Computed values

vdW-DF-C09 gives Ti$_{2}$VRh$_{9}$ [P$\bar{3}$m1] a near-Fermi-level density of states (DOS, window half-width ≈ 0.4 eV) of 0.815 states/eV per atom.
DFT (r2SCAN) predicts that Ca$_{2}$NbO$_{3}$ [C2/m] (remark: doubtful: a missing or small moment may come from starting with too little spin, or none) has a near-Fermi-level density of states (DOS, window half-width ≈ 0.4 eV) of 0.241 states/eV per atom.